Computed values

crystal	space group	system	theory	remark	result	measured
InGa6Sb7	P1	neutral Ga vacancy (site 3 of 6), 28-atom cell	r2SCAN	-	average outward relaxation of the first-neighbor shell around the defect -0.262 Å; largest displacement of a host atom 0.287 Å	-
potassium metaborate (KBO2)	R-3c	point defect Ge_B, substitution level 1/12	r2SCAN	-	net spin magnetisation per cell 1 Bohr magnetons; largest local spin magnetic moment μ_spin 0.183 Bohr magnetons	-
Ca4Ga2Al	R-3m	-	MACE-MPA-0 (machine-learned potential)	-	shear modulus (VRH average) 19.37 GPa; E_Hill 47.22 GPa; second-order elastic constant C11 57.08 GPa; second-order elastic constant C12 22.10 GPa; second-order elastic constant C13 10.25 GPa; second-order elastic constant C33 53.88 GPa	-
vanadium(III) chloride (VCl3)	P-31m	point defect Va_V^{0}, 24-atom simulation cell, V-rich chemical potentials	r²SCAN+D3(BJ)	doubtful: the run may have ended in a false, metastable or unconverged electronic or spin state	formation energy E_f 5.48 eV	-
PbZnSe2	P63mc	ultrathin sheet, 3-layer stack	rev-vdW-DF2	-	cleavage energy Ecl 1.23 J/m2	-
SrAg2Te2	P-3m1	-	N12	doubtful: it includes the strain energy of another functional's geometry	ΔHf -0.62 eV/atom	-
CaMgLa4Zn6	I4/mmm	-	HSE03	-	DOS near EF (about ±0.4 eV) 0.673 states/eV per atom; max. Γ phonon freq. (computed cell) 185.4 cm⁻¹	-
AuAl	Cmcm	Cd substituting for Al, 1 in 12	vdW-DF-C09	-	DOS near EF (about ±0.4 eV) 0.263 states/eV per atom	-
beta-cobalt(II) pyrophosphate(110) surface	-	5.0 Å thin film	HSE12	-	E_vac − E_CBM 2.98 eV	-
GaAl3P2Sb2	Amm2	Pb substituting for Ga, 1 in 4	HLE17	-	computed largest spacing between adjacent energy levels near the Fermi level 0.413 eV; computed occupied-unoccupied gap 0.000 eV	-
Cs5AuBr4	I4/mmm	(100) surface, 10.2 Å film	PBEsol	-	ionization energy 4.54 eV	-
K2NaCuF6	Fm-3m	-	PBEsol+U	not the ground state	magnetic moment 0.20 μ_B/atom	-
TiV2MoO10	P4	neutral O vacancy (next to 1 Mo and 1 V), 28-atom cell, from the pure elements	r2SCAN	-	formation energy E_f 4.30 eV	-
W5Mo7	P2/m	-	r²SCAN+rVV10	-	DOS near EF (about ±0.4 eV) 0.525 states/eV per atom	-
Pb5STe4(100) surface	C2/m	12.9 Å thin film	HSE06	-	computed energy band gap 1.43 eV	-
SrPtWO6	P312	-	HSE06	-	computed largest spacing between adjacent energy levels near the Fermi level 3.472 eV; computed occupied-unoccupied gap 3.472 eV	-
Cs2PdS2(100) surface	Cmc21	7.4 Å thin film	HSE12+SOC	-	ionization energy 3.01 eV	-
HfTiO4	P2/c	-	r2SCAN	doubtful: the cells may differ in a second way, such as a distortion that only some of them made, so their differences needn't come from the stated change	computed energy band gap 3.63 eV	HfTiO4 (orthorhombic, Pbcn): optical gap 3.42 eV (film, annealed, indirect allowed transition, XPS Hf:Ti 0.38:0.62, optical absorption)
Ti3TlC	Pm-3m	-	HSE06	-	K0 166 GPa	-
LaYGeSe	R3m	point defect Sb_Ge, substitution level 1/7	HSE06	doubtful: the average over energy may be far from the value at the Fermi level itself, and can even change the other way	DOS near EF (about ±0.4 eV) 0.136 states/eV per atom	-
PdCuZnAl	-	(110) film, about 11 Å thick	optB86b-vdW	-	E_vac − EF 4.91 eV	-
ilmenite nickel(II) titanate	-	point defect Mg_Ni, substitution level 1/8	HSE06	not the ground state; doubtful: it includes the strain energy of another functional's geometry	substitution energy E_sub -2.87 eV	-
tungsten diarsenide (WAs2)	C2/m	(010) facet, 9.9 Å thin film	PBEsol	-	surface energy per unit area 1.56 J/m2	-
Pd4Te	P-421c	(101) surface, 7.9 Å film	r2SCAN	-	E_vac − EF 4.40 eV	-
Y2Rh3Si(10-10) surface	P63/mmc	4.7 Å thin film	SG4	-	DOS near EF (about ±0.2 eV) 0.894 states/eV per atom	-
Au5AgSb	P4/mmm	-	PBEsol	-	DOS near EF (about ±0.4 eV) 0.361 states/eV per atom	-
Cs4AsI	R-3m	point defect Te_As, substitution level 1/4	r2SCAN	-	unit cell dimension a 6.400 Å; c-axis lattice parameter 30.88 Å; doped-site bond distance d_avg, averaged over the 8 nearest neighbours 3.863 Å; ΔV/V (per-atom volumes) 3.193 %	-
Ba3ScBi2O9	P-3m1	point defect Sc_Ba^{0} (site 2 of 2), 30-atom host supercell, chemical potentials taken from the elemental phases	HSE06	doubtful: it includes the strain energy of another functional's geometry	formation energy E_f 0.22 eV	-
Ge2Si5	I-4m2	point defect Ge_i^{0}, 70-atom simulation cell, Ge-rich chemical potentials	PET-OMat-S (machine-learned potential)	-	formation energy E_f 3.47 eV	-
MoPd2	Cmcm	-	r2SCAN	-	DOS near EF (about ±0.2 eV) 0.530 states/eV per atom	-
indium bismuthide (InBi)	P4/nmm	point defect Te_Bi, substitution level 1/16	HSE06	doubtful: it relaxed to a cell whose proportions differ from the given one's by over 8%	DOS near EF (about ±0.4 eV) 0.240 states/eV per atom	-
orthorhombic cobalt diselenide(010) surface	Pnnm	8.6 Å thin film	LDA	-	E_vac − EF 5.36 eV	-